Relaxed structures from a DFT study of these cases:
- a 2-atom Ir cluster on hydroxylated monoclinic HfO2(-111), with 2.3 terminal OH and 2.3 bridging OH per nm²
- a single Ir adatom on hydroxylated monoclinic HfO2(-111), with 2.3 terminal OH and 2.3 bridging OH per nm²
- a 3-atom Ir cluster on hydroxylated monoclinic HfO2(-111), with 2.3 terminal OH and 2.3 bridging OH per nm²

They can include metastable forms and reference structures, such as a clean host or a free molecule. Learned potentials proposed many of the starting structures, and made any amorphous part.

A slab (H12Hf36IrO78, net moment 1 μB), relaxed in r2SCAN+rVV10 with the first 45 atoms held:
127
Lattice="11.8704 0 0 -4.9449 11.0328 0 0 0 29.8" pbc="T T F"
H 5.752 0.768 2.002
H 0.146 4.445 2.002
H 6.412 8.123 2.002
O 6.536 0.736 2.554
O 0.931 4.414 2.554
O 7.197 8.091 2.554
H 7.313 2.318 2.788
H 1.708 5.995 2.788
H -3.897 9.673 2.788
O 7.826 3.063 3.194
O 2.221 6.74 3.194
O -3.384 10.418 3.194
O 10.59 0.437 3.717
O 4.985 4.115 3.717
O -0.62 7.792 3.717
O 4.18 0.523 3.891
O -1.425 4.201 3.891
O 4.84 7.878 3.891
O 1.743 1.993 4.308
Hf 9.5 2.306 4.263
O 8.008 5.67 4.308
Hf 3.895 5.984 4.263
O 2.403 9.348 4.308
Hf -1.71 9.662 4.263
Hf 6.26 0.164 4.484
O 8.253 0.694 4.527
Hf 3.756 2.563 4.467
Hf 0.655 3.842 4.484
O 2.648 4.372 4.527
Hf -1.849 6.241 4.467
Hf 6.92 7.519 4.484
O -2.957 8.05 4.527
Hf 4.416 9.918 4.467
Hf 0.508 0.409 4.787
Hf 6.773 4.087 4.787
Hf 1.168 7.764 4.787
O 5.818 2.115 5.187
O 0.212 5.793 5.187
O 6.478 9.47 5.187
O -0.556 2.245 5.378
O 5.71 5.923 5.378
O 0.105 9.6 5.378
O 8.502 3.201 5.728
O 2.897 6.879 5.728
O -2.708 10.556 5.728
O 3.708 2.78 6.436
O -1.904 6.453 6.431
O 4.361 10.126 6.434
O 6.618 0.162 6.794
O 1.013 3.82 6.791
O 7.272 7.507 6.781
O 0.205 0.302 6.939
O 6.468 3.974 6.944
O 0.864 7.658 6.941
Hf 5.491 1.979 7.297
Hf -0.112 5.658 7.295
Hf 6.151 9.332 7.295
Hf 5.995 5.959 7.545
O 4.22 0.413 7.583
Hf -0.27 2.276 7.55
O -1.379 4.092 7.596
O 4.877 7.77 7.597
Hf 0.395 9.64 7.553
O 9.62 1.687 7.685
Hf 8.516 3.508 7.744
O 4.027 5.35 7.707
O -1.576 9.039 7.698
Hf 2.903 7.179 7.759
Hf -2.696 10.852 7.755
Hf 8.366 0.114 7.986
Hf 2.755 3.789 7.99
Hf -2.851 7.479 7.98
O 8.033 5.482 8.342
O 1.769 1.791 8.36
O 2.421 9.152 8.36
O 7.236 1.966 8.538
O 1.63 5.628 8.499
O -3.976 9.308 8.499
O -1.067 6.671 8.843
O 5.213 10.356 8.849
O 4.529 2.93 8.875
O -0.279 2.543 9.581
O 6 6.274 9.563
O 0.398 9.981 9.58
O 8.852 3.559 9.904
O 3.198 7.203 9.926
O -2.409 10.872 9.932
O 8.046 0.003 10.07
O 2.422 3.667 10.087
O -3.179 7.346 10.077
Hf 1.475 1.678 10.514
Hf 7.738 5.387 10.497
Hf 2.113 9.057 10.545
Hf 7.654 1.987 10.748
O -0.008 5.072 10.737
O 6.252 8.759 10.748
Hf 4.484 3.236 10.827
O 6.488 3.807 10.821
Hf 1.987 5.612 10.795
Hf -1.118 6.888 10.805
Hf -3.634 9.288 10.806
Hf 5.143 10.571 10.817
O 5.665 1.408 10.942
O 0.889 7.444 10.949
O 0.234 0.104 11.006
Hf -1.24 3.487 11.047
Hf 5.005 7.159 11.035
Hf -0.614 10.779 11.097
O 9.645 1.575 11.41
O 4.065 5.243 11.399
O -1.56 8.916 11.41
O 3.264 1.667 11.555
O -2.34 5.351 11.578
O 3.925 9.018 11.561
O 0.427 2.718 12.106
O 6.681 6.385 12.091
O 1.023 9.925 12.11
H 0.944 3.464 12.51
H 7.195 7.128 12.506
O 1.697 5.041 12.725
O 7.96 8.688 12.728
Ir 6.534 0.615 12.868
O 7.474 2.377 12.968
H 2.469 5.019 13.297
H -3.132 8.651 13.29
H 8.283 2.255 13.477
H 7.272 0.004 14.108

A slab (H12Hf36IrO78, net moment 1 μB), relaxed in PBEsol with the first 45 atoms held:
127
Lattice="11.8704 0 0 -4.9449 11.0328 0 0 0 29.8" pbc="T T F"
H 5.752 0.768 2.002
H 0.146 4.445 2.002
H 6.412 8.123 2.002
O 6.536 0.736 2.554
O 0.931 4.414 2.554
O 7.197 8.091 2.554
H 7.313 2.318 2.788
H 1.708 5.995 2.788
H -3.897 9.673 2.788
O 7.826 3.063 3.194
O 2.221 6.74 3.194
O -3.384 10.418 3.194
O 10.59 0.437 3.717
O 4.985 4.115 3.717
O -0.62 7.792 3.717
O 4.18 0.523 3.891
O -1.425 4.201 3.891
O 4.84 7.878 3.891
O 1.743 1.993 4.308
Hf 9.5 2.306 4.263
O 8.008 5.67 4.308
Hf 3.895 5.984 4.263
O 2.403 9.348 4.308
Hf -1.71 9.662 4.263
Hf 6.26 0.164 4.484
O 8.253 0.694 4.527
Hf 3.756 2.563 4.467
Hf 0.655 3.842 4.484
O 2.648 4.372 4.527
Hf -1.849 6.241 4.467
Hf 6.92 7.519 4.484
O -2.957 8.05 4.527
Hf 4.416 9.918 4.467
Hf 0.508 0.409 4.787
Hf 6.773 4.087 4.787
Hf 1.168 7.764 4.787
O 5.818 2.115 5.187
O 0.212 5.793 5.187
O 6.478 9.47 5.187
O -0.556 2.245 5.378
O 5.71 5.923 5.378
O 0.105 9.6 5.378
O 8.502 3.201 5.728
O 2.897 6.879 5.728
O -2.708 10.556 5.728
O 3.709 2.781 6.435
O -1.902 6.457 6.43
O 4.362 10.13 6.432
O 6.618 0.164 6.795
O 1.013 3.824 6.79
O 7.272 7.511 6.781
O 0.209 0.302 6.936
O 6.471 3.975 6.94
O 0.867 7.658 6.938
Hf 5.49 1.975 7.29
Hf -0.113 5.654 7.287
Hf 6.149 9.329 7.288
Hf -0.266 2.28 7.548
Hf 5.998 5.963 7.542
O 4.217 0.413 7.577
O -1.383 4.092 7.587
O 4.874 7.77 7.588
Hf 0.399 9.644 7.554
O 9.623 1.69 7.689
Hf 8.511 3.508 7.746
O 4.027 5.354 7.71
O -1.575 9.043 7.706
Hf 2.899 7.179 7.759
Hf -2.7 10.853 7.757
Hf 8.368 0.12 7.988
Hf 2.757 3.793 7.991
Hf -2.85 7.484 7.981
O 8.027 5.484 8.343
O 1.763 1.793 8.362
O 2.417 9.153 8.36
O 7.237 1.966 8.534
O 1.629 5.627 8.501
O -3.977 9.307 8.501
O -1.067 6.667 8.836
O 5.213 10.354 8.844
O 4.531 2.933 8.868
O -0.282 2.555 9.577
O 5.996 6.283 9.559
O 0.401 9.988 9.583
O 8.846 3.56 9.905
O 3.195 7.206 9.926
O -2.413 10.876 9.935
O 8.051 0.006 10.066
O 2.426 3.671 10.079
O -3.176 7.349 10.069
Hf 1.469 1.684 10.518
Hf 7.732 5.391 10.499
Hf 2.112 9.055 10.543
Hf 7.653 1.99 10.746
O -0.008 5.082 10.745
Hf 4.479 3.234 10.82
O 6.486 3.808 10.835
Hf 1.989 5.616 10.784
Hf -1.122 6.887 10.797
O 6.252 8.768 10.756
Hf -3.633 9.293 10.794
Hf 5.139 10.57 10.81
O 5.662 1.411 10.927
O 0.232 0.106 11.013
Hf -1.237 3.488 11.05
Hf 5.009 7.159 11.039
O 0.889 7.444 10.958
Hf -0.615 10.782 11.101
O 9.641 1.58 11.418
O 4.059 5.248 11.404
O -1.569 8.918 11.412
O 3.264 1.675 11.547
O -2.339 5.356 11.568
O 3.926 9.02 11.553
O 0.434 2.738 12.095
O 6.69 6.406 12.079
O 1.013 9.907 12.114
H 0.966 3.527 12.474
H 7.22 7.193 12.47
O 1.696 4.963 12.701
O 7.957 8.615 12.704
Ir 6.502 0.6 12.839
O 7.453 2.335 12.973
H 2.495 4.909 13.25
H -3.108 8.55 13.241
H 8.285 2.177 13.456
H 2.275 11.008 14.097

A slab (H12Hf36IrO78, net moment 1 μB), relaxed in rev-vdW-DF2 with the first 45 atoms held:
127
Lattice="11.8704 0 0 -4.9449 11.0328 0 0 0 29.8" pbc="T T F"
H 5.752 0.768 2.002
H 0.146 4.445 2.002
H 6.412 8.123 2.002
O 6.536 0.736 2.554
O 0.931 4.414 2.554
O 7.197 8.091 2.554
H 7.313 2.318 2.788
H 1.708 5.995 2.788
H -3.897 9.673 2.788
O 7.826 3.063 3.194
O 2.221 6.74 3.194
O -3.384 10.418 3.194
O 10.59 0.437 3.717
O 4.985 4.115 3.717
O -0.62 7.792 3.717
O 4.18 0.523 3.891
O -1.425 4.201 3.891
O 4.84 7.878 3.891
O 1.743 1.993 4.308
Hf 9.5 2.306 4.263
O 8.008 5.67 4.308
Hf 3.895 5.984 4.263
O 2.403 9.348 4.308
Hf -1.71 9.662 4.263
Hf 6.26 0.164 4.484
O 8.253 0.694 4.527
Hf 3.756 2.563 4.467
Hf 0.655 3.842 4.484
O 2.648 4.372 4.527
Hf -1.849 6.241 4.467
Hf 6.92 7.519 4.484
O -2.957 8.05 4.527
Hf 4.416 9.918 4.467
Hf 0.508 0.409 4.787
Hf 6.773 4.087 4.787
Hf 1.168 7.764 4.787
O 5.818 2.115 5.187
O 0.212 5.793 5.187
O 6.478 9.47 5.187
O -0.556 2.245 5.378
O 5.71 5.923 5.378
O 0.105 9.6 5.378
O 8.502 3.201 5.728
O 2.897 6.879 5.728
O -2.708 10.556 5.728
O -1.908 6.453 6.446
O 4.356 10.126 6.447
O 3.703 2.778 6.451
O 6.621 0.162 6.81
O 1.016 3.82 6.806
O 7.276 7.507 6.797
O 0.205 0.298 6.955
O 6.468 3.97 6.96
O 0.864 7.654 6.957
Hf 5.49 1.978 7.313
Hf -0.113 5.657 7.31
Hf 6.15 9.331 7.31
O 4.216 0.411 7.608
Hf -0.267 2.275 7.575
O -1.383 4.09 7.619
Hf 5.998 5.958 7.57
O 4.874 7.767 7.62
Hf 0.397 9.639 7.58
O 9.619 1.681 7.701
O 4.026 5.344 7.724
O -1.577 9.033 7.715
Hf 8.509 3.5 7.764
Hf 2.897 7.171 7.779
Hf -2.703 10.845 7.775
Hf 8.365 0.107 8.02
Hf 2.753 3.783 8.024
Hf -2.853 7.473 8.014
O 1.766 1.787 8.395
O 8.031 5.477 8.377
O 2.42 9.148 8.393
O 1.625 5.621 8.536
O -3.982 9.3 8.536
O 7.232 1.958 8.575
O 4.533 2.925 8.913
O -1.063 6.665 8.881
O 5.218 10.35 8.886
O -0.289 2.533 9.622
O 5.99 6.262 9.604
O 0.39 9.968 9.623
O 8.852 3.551 9.943
O 3.199 7.195 9.965
O -2.409 10.863 9.972
O 2.42 3.659 10.134
O -3.18 7.338 10.125
O 3.1 11.026 10.117
Hf 7.736 5.377 10.546
Hf 1.472 1.669 10.564
Hf 2.113 9.047 10.593
Hf 7.652 1.977 10.808
O -0.009 5.061 10.786
O 6.252 8.747 10.796
Hf 4.478 3.222 10.88
O 6.486 3.798 10.889
Hf 1.987 5.605 10.857
Hf -1.121 6.875 10.857
Hf -3.634 9.281 10.868
Hf 5.14 10.558 10.867
O 5.661 1.395 10.984
O 0.887 7.438 11.017
O 0.231 0.096 11.073
Hf -1.243 3.473 11.11
Hf 5.003 7.144 11.098
Hf -0.618 10.768 11.16
O 9.641 1.565 11.483
O 4.06 5.233 11.472
O -1.565 8.905 11.484
O 3.257 1.657 11.624
O -2.343 5.338 11.647
O 3.923 9.005 11.631
O 0.428 2.708 12.172
O 6.684 6.375 12.156
O 1.03 9.914 12.178
H 0.949 3.467 12.581
H 7.202 7.13 12.577
O 1.686 5.025 12.797
O 7.948 8.673 12.802
Ir 6.516 0.611 12.938
O 7.465 2.37 13.054
H 2.462 5.002 13.38
H -3.139 8.638 13.374
H 8.288 2.242 13.561
H 2.299 11.031 14.2

A slab (H12Hf36Ir2O78, net moment 2 μB), relaxed in r2SCAN+rVV10 with the first 45 atoms held:
128
Lattice="11.8704 0 0 -4.9449 11.0328 0 0 0 29.8" pbc="T T F"
H 5.752 0.768 2.002
H 0.146 4.445 2.002
H 6.412 8.123 2.002
O 6.536 0.736 2.554
O 0.931 4.414 2.554
O 7.197 8.091 2.554
H 7.313 2.318 2.788
H 1.708 5.995 2.788
H -3.897 9.673 2.788
O 7.826 3.063 3.194
O 2.221 6.74 3.194
O -3.384 10.418 3.194
O 10.59 0.437 3.717
O 4.985 4.115 3.717
O -0.62 7.792 3.717
O 4.18 0.523 3.891
O -1.425 4.201 3.891
O 4.84 7.878 3.891
O 1.743 1.993 4.308
Hf 9.5 2.306 4.263
O 8.008 5.67 4.308
Hf 3.895 5.984 4.263
O 2.403 9.348 4.308
Hf -1.71 9.662 4.263
Hf 6.26 0.164 4.484
O 8.253 0.694 4.527
Hf 3.756 2.563 4.467
Hf 0.655 3.842 4.484
O 2.648 4.372 4.527
Hf -1.849 6.241 4.467
Hf 6.92 7.519 4.484
O -2.957 8.05 4.527
Hf 4.416 9.918 4.467
Hf 0.508 0.409 4.787
Hf 6.773 4.087 4.787
Hf 1.168 7.764 4.787
O 5.818 2.115 5.187
O 0.212 5.793 5.187
O 6.478 9.47 5.187
O -0.556 2.245 5.378
O 5.71 5.923 5.378
O 0.105 9.6 5.378
O 8.502 3.201 5.728
O 2.897 6.879 5.728
O -2.708 10.556 5.728
O 3.722 2.795 6.441
O -1.899 6.469 6.427
O 4.355 10.122 6.432
O 6.625 0.165 6.797
O 1.023 3.826 6.791
O 7.269 7.513 6.778
O 0.207 0.306 6.942
O 6.467 3.97 6.948
O 0.859 7.661 6.937
Hf 5.5 1.974 7.299
Hf -0.11 5.662 7.291
Hf 6.138 9.339 7.31
O 4.212 0.415 7.549
Hf -0.266 2.285 7.542
Hf 5.995 5.962 7.539
Hf 0.396 9.65 7.544
O -1.384 4.098 7.562
O 4.871 7.763 7.583
O 9.627 1.694 7.702
Hf 8.516 3.513 7.741
O 4.033 5.342 7.731
O -1.573 9.046 7.723
Hf 2.901 7.185 7.765
Hf -2.7 10.854 7.753
Hf 8.39 0.106 7.997
Hf 2.761 3.784 7.997
Hf -2.859 7.484 7.972
O 8.03 5.494 8.323
O 1.782 1.796 8.352
O 2.385 9.149 8.375
O 1.633 5.632 8.497
O -3.985 9.306 8.507
O 7.237 1.963 8.554
O -1.085 6.661 8.836
O 4.538 2.876 8.916
O 5.204 10.323 8.865
O -0.23 2.623 9.554
O 6.013 6.291 9.56
O 0.41 10.096 9.578
O 8.865 3.613 9.883
O 3.217 7.216 9.921
O -2.428 10.88 9.923
O 2.441 3.685 10.097
O -3.194 7.355 10.072
O 3.133 11.027 10.06
Hf 1.475 1.702 10.497
Hf 7.75 5.397 10.482
Hf 2.076 9.096 10.562
Hf 7.704 2.005 10.742
O 0.01 5.116 10.734
O 6.499 3.803 10.79
Hf 1.995 5.637 10.78
Hf -1.125 6.908 10.793
O 6.211 8.78 10.827
Hf -3.664 9.295 10.798
Hf 4.505 3.244 10.859
O 0.876 7.476 10.887
Hf 5.146 10.627 10.907
O 0.23 0.132 10.986
Hf -1.223 3.535 11.026
Hf 5.011 7.131 11.046
Hf -0.65 10.783 11.091
O 5.714 1.407 11.269
O 9.72 1.647 11.271
O 4.084 5.231 11.411
O -1.582 8.935 11.383
O 3.269 1.659 11.538
O -2.329 5.375 11.575
O 3.84 8.892 11.679
O 0.438 2.749 12.093
O 6.694 6.369 12.095
O 0.904 9.88 12.146
H 0.951 3.489 12.504
H 7.206 7.113 12.509
Ir 6.963 0.402 12.738
O 1.704 5.113 12.719
O 7.97 8.689 12.727
O 7.657 2.339 12.924
H 2.467 5.102 13.302
H -3.113 8.652 13.276
H 8.477 2.276 13.426
Ir 3.871 10.218 13.403
H 9.06 0.11 14.664

A slab (H12Hf36Ir2O78, net moment 2 μB), relaxed in r2SCAN+rVV10 with the first 45 atoms held:
128
Lattice="11.8704 0 0 -4.9449 11.0328 0 0 0 29.8" pbc="T T F"
H 5.752 0.768 2.002
H 0.146 4.445 2.002
H 6.412 8.123 2.002
O 6.536 0.736 2.554
O 0.931 4.414 2.554
O 7.197 8.091 2.554
H 7.313 2.318 2.788
H 1.708 5.995 2.788
H -3.897 9.673 2.788
O 7.826 3.063 3.194
O 2.221 6.74 3.194
O -3.384 10.418 3.194
O 10.59 0.437 3.717
O 4.985 4.115 3.717
O -0.62 7.792 3.717
O 4.18 0.523 3.891
O -1.425 4.201 3.891
O 4.84 7.878 3.891
O 1.743 1.993 4.308
Hf 9.5 2.306 4.263
O 8.008 5.67 4.308
Hf 3.895 5.984 4.263
O 2.403 9.348 4.308
Hf -1.71 9.662 4.263
Hf 6.26 0.164 4.484
O 8.253 0.694 4.527
Hf 3.756 2.563 4.467
Hf 0.655 3.842 4.484
O 2.648 4.372 4.527
Hf -1.849 6.241 4.467
Hf 6.92 7.519 4.484
O -2.957 8.05 4.527
Hf 4.416 9.918 4.467
Hf 0.508 0.409 4.787
Hf 6.773 4.087 4.787
Hf 1.168 7.764 4.787
O 5.818 2.115 5.187
O 0.212 5.793 5.187
O 6.478 9.47 5.187
O -0.556 2.245 5.378
O 5.71 5.923 5.378
O 0.105 9.6 5.378
O 8.502 3.201 5.728
O 2.897 6.879 5.728
O -2.708 10.556 5.728
O 3.717 2.794 6.441
O -1.888 6.465 6.425
O 4.341 10.093 6.43
O 6.614 0.161 6.786
O 1.026 3.842 6.81
O 7.263 7.505 6.778
O 0.206 0.302 6.934
O 6.46 3.961 6.95
O 0.859 7.659 6.933
Hf 5.496 1.972 7.292
Hf -0.103 5.668 7.298
Hf 6.137 9.332 7.302
Hf -0.268 2.282 7.539
Hf 0.389 9.643 7.538
O 4.207 0.412 7.567
O -1.374 4.093 7.576
Hf 6 5.95 7.57
O 4.882 7.761 7.63
O 9.621 1.684 7.668
Hf 8.518 3.499 7.732
O 4.027 5.354 7.74
O -1.582 9.042 7.715
Hf -2.708 10.849 7.749
Hf 2.914 7.205 7.774
Hf 8.377 0.104 7.979
Hf 2.763 3.793 8.005
Hf -2.865 7.472 7.964
O 1.774 1.795 8.342
O 8.065 5.473 8.29
O 2.37 9.152 8.373
O 7.231 1.952 8.547
O 1.658 5.676 8.525
O -3.999 9.293 8.502
O -1.088 6.662 8.833
O 5.222 10.37 8.836
O 4.532 2.875 8.905
O -0.27 2.552 9.563
O 6.026 6.164 9.579
O 0.382 10.063 9.583
O 8.866 3.561 9.878
O -2.491 10.869 9.914
O 3.137 11.027 10.037
O 2.406 3.664 10.087
O -3.229 7.317 10.052
O 3.236 7.355 10.083
Hf 1.464 1.698 10.486
Hf 7.753 5.347 10.453
Hf 1.978 9.114 10.6
Hf 7.695 1.974 10.749
O 0.019 5.091 10.703
Hf 4.506 3.201 10.845
O 6.51 3.736 10.837
Hf 2 5.647 10.8
Hf -1.149 6.89 10.786
O 6.086 8.771 10.787
Hf -3.731 9.254 10.781
Hf 5.165 10.671 10.845
O 0.837 7.457 10.897
O 0.224 0.117 11.025
Hf -1.218 3.53 11.029
Hf -0.725 10.769 11.07
O 5.721 1.32 11.21
Hf 5.034 7.033 11.191
O -1.661 8.907 11.328
O 9.695 1.642 11.366
O 4.069 5.142 11.35
O 3.258 1.641 11.536
O -2.314 5.34 11.564
O 0.436 2.744 12.095
O 6.8 6.279 12.084
O 0.685 9.819 12.186
H 0.956 3.48 12.504
H 7.258 7.026 12.547
Ir 6.862 0.277 12.72
O 1.688 5.122 12.724
O 7.925 8.658 12.706
Ir 3.58 9.475 12.776
O 4.31 7.765 12.918
O 7.59 2.164 12.95
H 2.432 5.195 13.328
H -3.155 8.646 13.251
H 8.413 2.163 13.448
H 2.791 10.784 13.981

A slab (H12Hf36Ir2O78, net moment 2 μB), relaxed in PBEsol with the first 45 atoms held:
128
Lattice="11.8704 0 0 -4.9449 11.0328 0 0 0 29.8" pbc="T T F"
H 5.752 0.768 2.002
H 0.146 4.445 2.002
H 6.412 8.123 2.002
O 6.536 0.736 2.554
O 0.931 4.414 2.554
O 7.197 8.091 2.554
H 7.313 2.318 2.788
H 1.708 5.995 2.788
H -3.897 9.673 2.788
O 7.826 3.063 3.194
O 2.221 6.74 3.194
O -3.384 10.418 3.194
O 10.59 0.437 3.717
O 4.985 4.115 3.717
O -0.62 7.792 3.717
O 4.18 0.523 3.891
O -1.425 4.201 3.891
O 4.84 7.878 3.891
O 1.743 1.993 4.308
Hf 9.5 2.306 4.263
O 8.008 5.67 4.308
Hf 3.895 5.984 4.263
O 2.403 9.348 4.308
Hf -1.71 9.662 4.263
Hf 6.26 0.164 4.484
O 8.253 0.694 4.527
Hf 3.756 2.563 4.467
Hf 0.655 3.842 4.484
O 2.648 4.372 4.527
Hf -1.849 6.241 4.467
Hf 6.92 7.519 4.484
O -2.957 8.05 4.527
Hf 4.416 9.918 4.467
Hf 0.508 0.409 4.787
Hf 6.773 4.087 4.787
Hf 1.168 7.764 4.787
O 5.818 2.115 5.187
O 0.212 5.793 5.187
O 6.478 9.47 5.187
O -0.556 2.245 5.378
O 5.71 5.923 5.378
O 0.105 9.6 5.378
O 8.502 3.201 5.728
O 2.897 6.879 5.728
O -2.708 10.556 5.728
O 3.718 2.796 6.44
O -1.887 6.468 6.424
O 4.343 10.098 6.429
O 6.613 0.163 6.786
O 1.027 3.845 6.81
O 7.263 7.509 6.779
O 0.209 0.303 6.932
O 6.464 3.964 6.946
O 0.864 7.66 6.931
Hf 5.496 1.97 7.286
Hf -0.104 5.665 7.29
Hf 6.134 9.329 7.297
Hf -0.263 2.287 7.537
Hf 0.394 9.648 7.539
O 4.205 0.413 7.565
O -1.377 4.094 7.566
Hf 6.003 5.955 7.569
O 4.878 7.761 7.62
O 9.626 1.689 7.675
Hf 8.514 3.501 7.734
O 4.027 5.359 7.742
O -1.58 9.047 7.721
Hf -2.712 10.851 7.75
Hf 2.909 7.206 7.774
Hf 8.382 0.111 7.98
Hf 2.766 3.797 8.006
Hf -2.862 7.478 7.965
O 1.769 1.797 8.346
O 8.061 5.477 8.291
O 2.365 9.155 8.378
O 7.231 1.953 8.543
O 1.656 5.675 8.528
O -3.999 9.295 8.503
O -1.084 6.662 8.825
O 5.217 10.36 8.835
O 4.537 2.88 8.898
O -0.27 2.569 9.558
O 6.02 6.172 9.577
O 0.382 10.072 9.586
O 8.863 3.563 9.879
O -2.495 10.87 9.917
O 8.086 0.002 10.033
O -3.221 7.323 10.044
O 2.414 3.669 10.08
O 3.23 7.354 10.081
Hf 1.456 1.705 10.491
Hf 7.747 5.353 10.456
Hf 1.977 9.115 10.604
Hf 7.699 1.976 10.744
O 0.019 5.102 10.708
Hf 4.502 3.206 10.838
O 6.508 3.737 10.844
Hf 2.003 5.652 10.791
Hf -1.151 6.89 10.778
O 6.094 8.778 10.791
Hf -3.73 9.262 10.769
Hf 5.158 10.669 10.847
O 0.838 7.455 10.919
O 0.223 0.119 11.035
Hf -1.215 3.534 11.03
Hf -0.728 10.772 11.069
O 5.719 1.327 11.226
Hf 5.039 7.039 11.193
O -1.665 8.915 11.338
O 9.697 1.646 11.37
O 4.066 5.148 11.359
O 3.261 1.647 11.524
O -2.312 5.346 11.554
O 0.444 2.764 12.082
O 6.81 6.309 12.069
O 0.678 9.814 12.192
H 0.976 3.548 12.464
H 7.285 7.114 12.494
Ir 6.864 0.261 12.689
O 1.684 5.02 12.697
O 7.928 8.576 12.681
Ir 3.59 9.462 12.755
O 4.328 7.769 12.936
O 7.603 2.123 12.951
H -3.121 8.539 13.197
H 2.454 5.039 13.289
H 8.46 2.09 13.409
H 2.842 10.755 13.932

A slab (H12Hf36Ir2O78, net moment 2 μB), relaxed in rev-vdW-DF2 with the first 45 atoms held:
128
Lattice="11.8704 0 0 -4.9449 11.0328 0 0 0 29.8" pbc="T T F"
H 5.752 0.768 2.002
H 0.146 4.445 2.002
H 6.412 8.123 2.002
O 6.536 0.736 2.554
O 0.931 4.414 2.554
O 7.197 8.091 2.554
H 7.313 2.318 2.788
H 1.708 5.995 2.788
H -3.897 9.673 2.788
O 7.826 3.063 3.194
O 2.221 6.74 3.194
O -3.384 10.418 3.194
O 10.59 0.437 3.717
O 4.985 4.115 3.717
O -0.62 7.792 3.717
O 4.18 0.523 3.891
O -1.425 4.201 3.891
O 4.84 7.878 3.891
O 1.743 1.993 4.308
Hf 9.5 2.306 4.263
O 8.008 5.67 4.308
Hf 3.895 5.984 4.263
O 2.403 9.348 4.308
Hf -1.71 9.662 4.263
Hf 6.26 0.164 4.484
O 8.253 0.694 4.527
Hf 3.756 2.563 4.467
Hf 0.655 3.842 4.484
O 2.648 4.372 4.527
Hf -1.849 6.241 4.467
Hf 6.92 7.519 4.484
O -2.957 8.05 4.527
Hf 4.416 9.918 4.467
Hf 0.508 0.409 4.787
Hf 6.773 4.087 4.787
Hf 1.168 7.764 4.787
O 5.818 2.115 5.187
O 0.212 5.793 5.187
O 6.478 9.47 5.187
O -0.556 2.245 5.378
O 5.71 5.923 5.378
O 0.105 9.6 5.378
O 8.502 3.201 5.728
O 2.897 6.879 5.728
O -2.708 10.556 5.728
O -1.892 6.465 6.439
O 4.337 10.094 6.444
O 3.713 2.794 6.456
O 6.618 0.161 6.802
O 1.029 3.842 6.827
O 7.266 7.505 6.793
O 0.86 7.656 6.948
O 0.205 0.298 6.95
O 6.46 3.958 6.967
Hf 5.495 1.971 7.309
Hf -0.104 5.667 7.313
Hf 6.136 9.332 7.318
O 4.203 0.41 7.588
Hf -0.266 2.281 7.565
O -1.379 4.091 7.594
Hf 6.002 5.951 7.598
Hf 0.393 9.643 7.565
O 9.62 1.677 7.685
O 4.878 7.759 7.652
O -1.582 9.037 7.733
Hf 8.512 3.491 7.752
O 4.026 5.349 7.757
Hf 2.908 7.198 7.79
Hf -2.715 10.842 7.769
Hf 8.377 0.095 8.014
Hf 2.761 3.787 8.039
Hf -2.866 7.468 7.997
O 8.062 5.47 8.323
O 1.771 1.79 8.376
O 2.371 9.147 8.409
O -4.003 9.287 8.538
O 7.226 1.943 8.586
O 1.654 5.672 8.563
O 4.535 2.868 8.941
O -1.084 6.656 8.868
O 5.223 10.36 8.876
O -0.279 2.546 9.602
O 6.015 6.159 9.622
O 0.376 10.056 9.627
O 8.869 3.554 9.913
O -2.489 10.86 9.952
O 2.406 3.658 10.133
O -3.229 7.311 10.097
O 3.239 7.351 10.135
O 3.132 11.016 10.089
Hf 1.459 1.689 10.536
Hf 7.75 5.339 10.5
O 0.018 5.08 10.747
Hf 1.986 9.109 10.657
Hf 7.693 1.966 10.801
Hf -1.15 6.878 10.835
O 6.089 8.759 10.841
Hf -3.73 9.247 10.843
Hf 4.499 3.19 10.895
O 6.507 3.73 10.891
Hf 2 5.641 10.861
Hf 5.16 10.656 10.901
O 0.836 7.45 10.961
O 0.223 0.109 11.092
Hf -1.222 3.518 11.091
Hf -0.727 10.759 11.13
O 5.717 1.314 11.265
Hf 5.034 7.023 11.259
O 9.691 1.632 11.433
O 4.065 5.131 11.425
O -1.662 8.897 11.398
O 3.25 1.631 11.604
O -2.317 5.328 11.631
O 6.807 6.269 12.146
O 0.437 2.735 12.16
O 0.688 9.807 12.259
H 0.961 3.484 12.575
H 7.271 7.029 12.614
Ir 6.856 0.278 12.798
O 1.674 5.102 12.794
O 7.922 8.639 12.778
Ir 3.585 9.467 12.842
O 7.584 2.168 13.028
O 4.324 7.756 13.01
H -3.151 8.63 13.331
H 2.419 5.173 13.413
H 8.413 2.177 13.536
H 2.802 10.799 14.066
